Simulation summary

With rev-vdW-DF2//r2SCAN+rVV10, we obtain for the reaction HF(g) → HF(surface, split or whole) on initially bare monoclinic HfO2(-111), after adsorbing 0.8 HF per nm² (1.31 nm² cell) (remark: not checked against measurements; a rebuilt layer, which a real surface needn't reach) a cumulative average reaction energy up to this coverage, starting from zero of -1.96 eV. Calculations on the reaction HCl(g) → Cl(surface) + 1/2 H2(g) on β-Si₃N₄(101̄0) after adsorption of 3.0 chlorine atoms per nm² on the clean surface (1.32 nm² supercell) with rev-vdW-DF2//r2SCAN+rVV10 (remark: not checked against measurements; a rebuilt layer, which a real surface needn't reach) yield a cumulative average reaction energy up to this coverage, starting from zero of -2.17 eV. With RPBE//r2SCAN+rVV10, we obtain for the reaction OH(surface) + HCl(g) → Cl(surface) + H2O(g) on hydroxylated monoclinic ZrO₂ (1̄11) slab, 4.5 bridging OH per nm², 3.0 OH per nm² replaced by Cl (1.33 nm² supercell) (remark: not checked against measurements) a cumulative average reaction energy up to this coverage, starting from zero of -0.38 eV and a mean reaction energy between 1.5 nm⁻² and this coverage of -0.24 eV. Calculations on the reaction HF(g) → HF(surface, split or whole) on silanol-terminated alpha-quartz SiO₂ (0001) surface (9.7 geminal OH/nm²) after a HF uptake of 5.6 molecules/nm² (1.44 nm² supercell) with r2SCAN+rVV10 (remark: not checked against measurements) yield a cumulative average reaction energy up to this coverage, starting from zero of -0.75 eV and a mean reaction energy between 4.2 nm⁻² and this coverage of -0.67 eV.